DFT results

[r²SCAN] ordered Ga0.8Al0.2As0.4Sb0.6 (Cm): formation energy = -0.32 eV/atom
[HSE] Hf2TiN (P6_3/mmc): formation energy = -0.89 eV/atom
[PET-MAD-S 1.6+D3(BJ) (machine-learned potential)] ordered Hf0.5Ti0.5SiC2 (P3m1): formation energy = -0.17 eV/atom
[r²SCAN] HfZr2MoN4 (Pmmm): formation energy = -1.57 eV/atom